Calculated properties

formula & space group & case & functional & computed smallest direct gap from G₀W₀, neglecting the electron–hole interaction [eV] \\
\hline
VSbO4 & Pnna & gap: G0W0 & G₀W₀@r2SCAN & 2.97 \\